crystal & space group & method & remark & formation enthalpy [eV/atom] \\
\hline
In6AlAs7 & #8 & MACE-MPA-0 (machine-learned potential) & - & -0.27 \\
NiAuIn & P3m1 & DFT-LDA & - & -0.09 \\
Sr2H3NO6 & #189 & r²SCAN & - & -1.69 \\
Ti2NbVSi4 & #25 & revPBE & doubtful: it includes the strain energy of another functional's geometry & -0.39 \\
AuAg7InSn & #6 & DFT-LDA & doubtful: it includes the strain energy of another functional's geometry & 0.08 \\
BaSnHf2O6 & #123 & GGA-PBE & doubtful: it includes the strain energy of another functional's geometry & -2.95 \\
SrCaTi2O6 & #123 & SevenNet-0 (machine-learned potential) & - & -3.15 \\
Ca3SeTe2 & #187 & GGA-PBE & - & -1.68 \\
Mg4ZnS5 & #87 & MACE-MPA-0 (machine-learned potential) & - & -1.24 \\
HfTiZr2Se8 & #21 & MACE-MPA-0 (machine-learned potential) & - & -1.11 \\
BaLu2V2O7 & Imm2 & PBE+U & - & -3.22 \\
PbNi3S4 & #47 & GGA-PBEsol & - & -0.33 \\